DFT results

[r²SCAN] C3Hf4N (space group Pm-3m) (remark: metallic, and in good metals electrons carry most of the heat): electronic thermal conductivity κe at room temperature estimated using the Wiedemann-Franz law = 52 W m⁻¹ K⁻¹, K/G = 1.24, longitudinal sound velocity vL = 6.42 km s⁻¹, vt = 4.00 km s⁻¹, Debye-averaged speed of sound = 4.41 km s⁻¹, Debye temperature θD = 569 K, glass limit of κ_lat = 1.5 W m⁻¹ K⁻¹
[r²SCAN] Hf2AgZn6 intermetallic (space group P6/mmm): ρλ along the worst axis = 22.9 ×10⁻¹⁶ Ω m²
[r²SCAN] Ca2AgAu4Al3 (space group P-4m2): E_f = -0.59 eV/atom
[r²SCAN] Cs2ScPu3O12 (space group R-3m): in-plane (ab) hole effective mass = 9.9 m₀, hole eff. mass (c direction) = 29 m₀